DFT results

With LDA, we obtain for 4-layer GaSe with stacking sequence AbbA-BccB-CaaC-AccA (sites lettered from the bottom, anions in capitals) (remark: not checked against measurements) a lattice constant (fixed at the lone layer's) of 3.706 Å, an electrostatic potential step (vacuum above minus below) of -60.9 mV and an out-of-plane 2D polarization (positive upward) of -0.539 pC/m. Calculations on a bilayer of HfSSe (S-Hf-Se from the bottom) on SnS2 sliding from AbC AcB to AbC BaC stacking (sites lettered from the bottom, anions in capitals, strained to a common lattice) with rev-vdW-DF2 (remark: not checked against measurements) yield a lattice constant of 3.675 Å, a change in the electrostatic potential step (vacuum above minus below) of -44.1 mV and a switchable 2D polarization (half the magnitude of the change in the vertical dipole per area) of 0.195 pC/m.